Formula & System & Functional & Remark & Result \\
\hline
GeSe glass & reaction Ge-Ge + NH3 → Ge-NH2 + H-Ge of one molecule with one Ge-Ge bond, at one 2.5 Å bond picked for a low transition state and for a low product, with the attacked Ge bonded to 3 Se and 1 Ge, and the leaving Ge to 4 Ge at angles of 82°, 107° and 112° to the bond & r2SCAN+rVV10 & this method missed its lab check on reaction energies; a learned potential made the glass & ΔGr (T = 25 °C, pi = 1 bar for every gas) 0.80 eV; ΔGr (T = 400 °C, pi = 1 bar for every gas) 1.39 eV; ΔGr (T = 900 °C, pi = 1 bar for every gas) 2.12 eV \\
amorphous SiOₓ with x = 1.75 (modelled as Si40O70) & reaction Si-Si + HCl → Si-Cl + H-Si of one molecule with one Si-Si bond, at one 2.34 Å bond picked as typical, with the attacked Si bonded to 3 O and 1 Si, and the leaving Si to 3 O and 1 Si at angles of 102°, 115° and 120° to the bond & r2SCAN+rVV10 & this method missed its lab check on reaction energies; the glass is a bond-switching model & ΔGr (T = 25 °C, pi = 1 bar for every gas) 0.57 eV; ΔGr (T = 400 °C, pi = 1 bar for every gas) 1.19 eV; ΔGr (T = 900 °C, pi = 1 bar for every gas) 1.98 eV \\
amorphous InGaZnO4 & reaction In-O + HBr → In-Br + H-O of one molecule with one In-O bond, at one 2.2 Å bond picked as typical, with the attacked In bonded to 5 O, and the leaving O to 2 Zn and 2 In at angles of 103°, 104° and 105° to the bond & r2SCAN+rVV10 & this method missed its lab check on reaction energies; a learned potential made the glass; other bonds change too; the search is unsure in glasses with a metal; the molecule falls apart with no barrier & ΔGr (T = 25 °C, pi = 1 bar for every gas) 1.95 eV; ΔGr (T = 400 °C, pi = 1 bar for every gas) 2.57 eV; ΔGr (T = 900 °C, pi = 1 bar for every gas) 3.37 eV \\
Hf₂Si₂O₅N₂ glass & reaction Si-N + HCl → Si-Cl + H-N of one molecule with one Si-N bond, cleavage of one 1.7 Å bond selected for a low-lying TS, attacked Si coordinated to 3 O and 1 N, departing N to 2 Si and 2 Hf at 88°, 121° and 142° relative to the cleaved bond & r2SCAN+rVV10 & this method missed its lab check on reaction energies; a learned potential made the glass; the search is unsure in glasses with a metal; the attacked bond doesn't fully break & ΔGr (T = 25 °C, pi = 1 bar for every gas) 1.00 eV; ΔGr (T = 400 °C, pi = 1 bar for every gas) 1.59 eV; ΔGr (T = 900 °C, pi = 1 bar for every gas) 2.35 eV \\
Si₂₂C₂₂O₃₃H₆₆ supercell representing low-k OSG (SiCOH) with one terminal methyl per Si & reaction Si-CH3 + HBr → Si-Br + CH4 of one molecule with one Si-CH3 bond, at one 1.84 Å Si–C linkage selected for a low-energy saddle point, target Si bonded to 3 O and 1 C, leaving C to 3 H and 1 Si, with Si–C–X angles of 111°, 111° and 112° & r2SCAN+rVV10 & this method missed its lab check on reaction energies; the glass is a bond-switching model & reaction free energy ΔG (T = 25 °C, p = 1 bar for each gas, byproduct desorbed into the gas) -0.87 eV; reaction free energy ΔG (T = 400 °C, p = 1 bar for each gas, byproduct desorbed into the gas) -0.84 eV; reaction free energy ΔG (T = 900 °C, p = 1 bar for each gas, byproduct desorbed into the gas) -0.76 eV \\
P-doped amorphous SiO2 (PSG) with eight Si atoms for every P atom (simulation cell Si₃₂P₄O₇₄) & reaction P-O + HBr → P-Br + H-O of one molecule with one P-O bond, at a representative 1.54 Å P–O bond, attacked P coordinated by 4 O, leaving O by 1 P and 1 Si, P–O–Si angle 157° & r2SCAN+rVV10 & this method missed its lab check on reaction energies; the glass is a bond-switching model & ΔGr (T = 25 °C, pi = 1 bar for every gas) 1.69 eV; ΔGr (T = 400 °C, pi = 1 bar for every gas) 2.27 eV; ΔGr (T = 900 °C, pi = 1 bar for every gas) 3.00 eV \\
Y₂Si₂O₇ glass & reaction Si-O + HF → Si-F + H-O of one molecule with one Si-O bond, at a typical Si–O–Si linkage of 123°, breaking bond 1.67 Å, target Si bonded to 4 O, leaving O to 2 Si & r2SCAN+rVV10 & this method missed its lab check on reaction energies; a learned potential made the glass; other bonds change too; the search is unsure in glasses with a metal & ΔGr (T = 25 °C, pi = 1 bar for every gas) 0.69 eV; ΔGr (T = 400 °C, pi = 1 bar for every gas) 1.27 eV; ΔGr (T = 900 °C, pi = 1 bar for every gas) 2.01 eV \\
SiO₂ glass with six Si atoms per OH group (represented by Si₃₆O₇₅H₆) & reaction Si-OH + CH3OH → Si-OCH3 + H2O of one molecule with one Si-OH bond, at one typical 1.61 Å bond of the attacked SiO4 unit, leaving O attached to 1 H and 1 Si, its other bond at 123° to this one & r2SCAN+rVV10 & this method missed its lab check on reaction energies; the glass is a bond-switching model & reaction free energy ΔG (T = 25 °C, p = 1 bar for each gas, byproduct desorbed into the gas) 0.09 eV; reaction free energy ΔG (T = 400 °C, p = 1 bar for each gas, byproduct desorbed into the gas) 0.14 eV; reaction free energy ΔG (T = 900 °C, p = 1 bar for each gas, byproduct desorbed into the gas) 0.19 eV \\